crystal  case  theory  remark  result
thermal atomic layer deposition of CoSi2 on the Co/Si-terminated CoSi2(110) surface using Co(iPr-amd)_2 followed by Si2H6  doses: 10 Pa for 2 s then 100 Pa for 10 s, with 5 s purges, iPr-amd: N,N'-diisopropylacetamidinate  a mean-field microkinetic model on optB88-vdW//rev-vdW-DF2 (worse than guessing on published processes)  this model missed its lab check; the precursor already loosens a ligand as it lands; the model has no sink for the precursor's carbon, so any that stays limits growth; no growth of CoSi2, with solid Si3N4 favoured; that may be false, as this functional puts deposition too far uphill  net Co GPC at 300 °C 0.00 atoms/nm²; net Si GPC at 300 °C 0.00 atoms/nm²
thermal Cp2Co + H2O2 ALD process for Co on the Co(0001) surface  doses: 10 Pa for 2 s then 100 Pa for 10 s, with 5 s purges  a mean-field microkinetic model on RPBE//rev-vdW-DF2 (worse than guessing on published processes)  this model missed its lab check; the model has no sink for the precursor's carbon, so any that stays limits growth; no growth of Co; that may be false, as this functional puts deposition too far uphill  net Co GPC at 100 °C 0.00 atoms/nm²; net Co GPC at 200 °C 0.00 atoms/nm²